{"compound": "cubic LiNZn", "space_group": "#215", "method": "GGA-PBEsol", "remark": "doubtful: it includes the strain energy of another functional's geometry", "energy relative to the ordered F-43m structure [meV per atom]": 69.51}